{"formula": "tetragonal TiNi₂Si₂", "sg": "#129", "case": "(100) facet, 3.6 Å slab", "xc": "vdW-DF3-opt1", "remark": "doubtful: it includes the strain energy of another functional's geometry", "surface energy [J/m2]": 2.03}